Simulation summary

## Ir₃S₈ in R3̄, rhombohedral, substitutional O impurity at the S site (3-fold site), 1 in 24
PBEsol results
density of states within about 0.4 eV of the Fermi level: 0.249 states/eV per atom

## Nb3B2 in P4/mbm, Lu substituting for Nb (6-fold site), 16.7% Lu
v2-sregTM results
density of states within about 0.4 eV of the Fermi level: 0.496 states/eV per atom

## Ru₂SnPbO₆ in R3, rhombohedral, substitutional vanadium impurity at the Ru site (site 1 of 2), 1 in 6
r2SCAN+rVV10 results
density of states within about 0.4 eV of the Fermi level: 0.376 states/eV per atom
spin polarisation near the Fermi level: -72.91 %
net spin moment of the cell: 4.994 μB
largest spin moment on one atom: 0.853 μB

## AuSrAs in P6̄m2, hexagonal, neutral Au vacancy defect (site 2 of 2), 36-atom cell
HSE06 results
density of states within about 0.4 eV of the Fermi level: 0.094 states/eV per atom

## In₃Ru₂Sc₃ in P31m, trigonal
PBEsol results
density of states within about 0.4 eV of the Fermi level: 0.701 states/eV per atom

## ordered Ta₀.₅Nb₀.₅C in P6̄m2, hexagonal
r2SCAN+SOC results
remark: doubtful: the k-mesh, or the interpolation on it, may be too coarse
density of states within about 0.4 eV of the Fermi level: 0.367 states/eV per atom

## Ag₂LaSi₂ in I4/mmm, tetragonal, substitutional As impurity at the Si site, 1 in 10
rev-vdW-DF2 results
density of states within about 0.4 eV of the Fermi level: 0.247 states/eV per atom

## VTaNb₃N₅ in Cm, monoclinic
AM05 results
density of states within about 0.4 eV of the Fermi level: 0.186 states/eV per atom

## PdCaAs₂ in P2₁/m, monoclinic, neutral He at an interstitial site, 32-atom cell
HSE06 results
density of states within about 0.4 eV of the Fermi level: 0.268 states/eV per atom

## ZnSrSi in P6₃/mmc, hexagonal
HSEsol results
remark: doubtful: the average over energy may be far from the value at the Fermi level itself, and can even change the other way
density of states within about 0.4 eV of the Fermi level: 0.164 states/eV per atom

## Mg4AuCu in I422, Mn substituting for Cu, 1 in 4
r2SCAN+rVV10 results
density of states within about 0.4 eV of the Fermi level: 0.373 states/eV per atom
spin polarisation near the Fermi level: -8.34 %
largest spin moment on one atom: 4.008 μB

## D03 Fe3Ga in Fm-3m, Pt substituting for Fe (next to 4 Fe and 4 Ga), 1 in 24
r2SCAN+rVV10 results
remark: doubtful: the average over energy may be far from the value at the Fermi level itself, and can even change the other way
density of states within about 0.4 eV of the Fermi level: 0.677 states/eV per atom